First-principles data

- rhombohedral lanthanum orthoferrite (R-3c, rhombohedral): GGA-PBEsol magnetic moment per atom 0.7 μB per atom [measured: LaFeO3 (orthorhombic perovskite, Pnma): saturation moment per atom = 0.0088 μB (single crystal, in a saturating field, weak ferromagnetic moment of canted antiferromagnet)]
- ordered GaP0.4As0.6 (R3m, rhombohedral), (11-20) surface, 4.0 Å slab: GGA-PBE EA 3.7 eV
- MgZn2S2Se (P3m1, trigonal): GGA-PBE unit-cell parameter a 3.964 Å, lattice parameter c 9.804 Å, theoretical density 3.710 g/cm3, mean distance to the closest neighbouring atom 2.410 Å, min. internuclear distance 2.355 Å
- titania (TiO2) (P6222, hexagonal), (10-11) surface, 3.9 Å slab: GGA-PBEsol valence band maximum below the vacuum level 7.5 eV [measured: TiO2 (phase not stated): ionisation energy = 7.3 eV]
- lanthanum indium nitride (La3InN) (P4/mmm, tetragonal), -1.2% biaxial strain in the (001) plane: GGA-PBEsol unit-cell parameter a 5.003 Å, lattice parameter c 5.095 Å
- TiGeSb (P4/nmm, tetragonal), (100) surface, 7.4 Å slab: GGA-PBEsol mean distance to the closest neighbouring atom 2.678 Å, height difference between the highest and lowest nuclei in the film 5.594 Å, min. internuclear distance 2.578 Å
- ordered Zr0.5Ti0.5O2 (P21, monoclinic), (001) surface, 10.3 Å slab: r2SCAN+rVV10 (remark: doubtful: it includes the strain energy of another functional's geometry) surface energy 2.7 J/m2
- monoclinic cobalt monogermanide (C2/m, monoclinic), (100) surface, 16.9 Å slab: DFT-LDA E_vac − E_F 4.8 eV
- Ni-In compound Ni2In3 (P-3m1, trigonal), (0001) surface, 5.3 Å slab: GGA-PBE calculated energy gap 0.0 eV
- ordered Ga0.5Al0.5N (R3m, rhombohedral), point defect Vac_N^{0} (next to 3 Al and 1 Ga), simulation box of 28 atoms: r2SCAN meta-GGA net μ_spin per cell 1 μ_B, largest atomic spin magnetic moment 0.069 μ_B
- Ta2NbW5C2N6 (I4mm): DFT-LDA theoretical density 15.12 g/cm3, mean distance to the closest neighbouring atom 2.144 Å, unit-cell parameter a 4.209 Å, lattice parameter c 18.38 Å, average distance from Nb to its 6 nearest neighbors 2.201 Å, average distance from W to its 6 nearest neighbors 2.196 Å
- Ti2CN (R-3m, rhombohedral): GGA-PBE electronic density of states near the Fermi level (within about 0.4 eV) 0.309 states/eV per atom